We ran r2SCAN on monoclinic BaLuLiTe3 (P2_1/m) (remark: doubtful) and found that its hole effective mass (harmonic mean over directions) is 0.650 m₀. We ran rev-vdW-DF2 on trigonal HfSn4Se10 (P-3m1) ((0001)-plane biaxial strain: +1.5%, cell clamped out of plane) and found that its hole effective mass (harmonic mean over directions) is 0.564 m₀, its ΔE vs. the undeformed cell is 4.444 meV per atom and its avg. in-plane stress (+ = tension) is 1.806 GPa. We ran PBEsol on trigonal In2AlN3 (P3m1) and found that its hole effective mass (harmonic mean over directions) is 0.224 m₀. When C2H6Hg (P21/c) (on the lattice of C2H6Zn) is calculated with GLLB-SC (remark: doubtful), the hole effective mass (harmonic mean over directions) is 1.481 m₀. We ran LDA on monoclinic Bi2YS4I (C2/m) (remark: doubtful) and found that its hole effective mass (harmonic mean over directions) is 0.421 m₀. When rhombohedral KB2SbO6 (R-3) is calculated with optB88-vdW (remark: doubtful), the hole effective mass (harmonic mean over directions) is 4.445 m₀. When cubic Mg6TiO8 (Fm-3m) (-1% strain applied along the [001] axis) is calculated with PBEsol, the hole effective mass (harmonic mean over directions) is 1.964 m₀, the ΔE vs. the undeformed cell is 0.660 meV per atom and the σ_uniaxial (tensile > 0) is -2.141 GPa. When tetragonal BaSrCl4 (P4/mmm) ((110)-plane biaxial strain: +2.4%) is calculated with PBEsol, the hole effective mass (harmonic mean over directions) is 1.053 m₀, the ΔE vs. the undeformed cell is 7.167 meV per atom and the avg. in-plane stress (+ = tension) is 1.610 GPa.